Computed values

HfZrS2Te2 (P2/m), sheet, 1 layer | HISS+SOC (remark: doubtful: the gap is so narrow that the bands may be crossed or inverted) | computed bandgap 0.14 eV
BiSbTe3 (R3m, #160), 2D sheet, 2-layer | r²SCAN+D4 | computed bandgap 0.72 eV
Pb2Si3Ge5 (Imm2, #44) | PET-OMAD-S (machine-learned potential) | G_Hill 29.69 GPa | E_VRH 76.14 GPa | highest zone-center phonon frequency of the computed cell 377.0 1/cm | mixing enthalpy with respect to Imm2 PbSi4 and Imm2 PbGe4 -8.238 meV per atom | ν (Hill average) 0.282 | speed of sound (longitudinal, polycrystalline) 4.118 km s⁻¹
LiCu3ZrSe4 (P-43m, #215) | TM | V/N 21.1 Å³/atom
NiC4N2H8O4 (C2/m), sheet, 2 layers | r²SCAN+rVV10 | ionization potential 5.33 eV
Fe3Si (Fm-3m, #225), W on the Fe site (next to 4 Fe and 4 Si), 1/24 substitution | OFR2 | DOS within ~0.4 eV of EF 0.813 states/eV per atom | spin polarisation of the electronic states near the Fermi level -10.31 % | net spin magnetisation per cell 41.77 μ_B | maximum site-projected spin moment 2.550 μ_B
Zr3Rh2PdAl3 (P31m, #157), Pt on the Rh site, 1/6 substitution | DFT-HSE06 | DOS within ~0.4 eV of EF 0.333 states/eV per atom
Sc3Ru2Cu (P4/mmm, #123) | DFT-PBEsol | formation energy -0.49 eV per atom
Ba3Sr2Ca (Cmmm), (100) surface, 16.6 Å film | r²SCAN+SOC (remark: doubtful: it includes the strain energy of another functional's geometry) | surface energy per unit area 0.36 J m-2
SnSi4 (Cm, #8), neutral Si antisite on the Sn site, 30-atom cell, Sn-rich growth conditions | PET-MAD-S 1.6 (machine-learned potential) | ΔEf -0.44 eV
Fe2IrCo2NiGa2 (P-4m2, #115), neutral Ni antisite on the Ga site, 32-atom cell, chemical potentials of the pure elements | DFT-r2SCAN (remark: doubtful: it includes the strain energy of another functional's geometry) | ΔEf 0.70 eV
TlAsTe2 (R3m) | DFT-PBEsol | computed electronic gap between occupied and empty levels 0.144 eV
K2TaNbO6 (Fm-3m, #225) | SCAN+rVV10 | V/N 12.6 Å³/atom
BaPt2Al2 (I4/mmm, #139) | DFT-PBEsol | formation energy -0.89 eV per atom
Sc5SnTe5 (C2/m, #12), (1 0 0) face, slab thickness = 6.1 Å | SOGGA (remark: doubtful: it includes the strain energy of another functional's geometry) | surface energy per unit area 1.19 J m-2
MgCd3SSe3 (Cm, #8), (0 1 0) face, slab thickness = 8.5 Å | DFT-r2SCAN | conduction band minimum below the vacuum level 3.92 eV